DFT results

Task: estimate the B3LYP-D4/C-PCM result for TS1 for Ta-O cleavage of TaO(OH)<sub>2</sub>-OTaO(OH)<sub>2</sub> (Ta<sub>2</sub>O<sub>5</sub> cluster model) by aqueous F⁻ (no further explicit waters, etchant at 1 mol/L, a path on which the metal first binds the new group; at this point: Ta-F forms).
Answer: Ta-O distance (bond to the leaving group) 1.942 Å, magnitude of the imaginary frequency 109 cm-1, Ta-F distance (forming bond) 2.953 Å and angle between the forming bond and the bond to the leaving group 81 degrees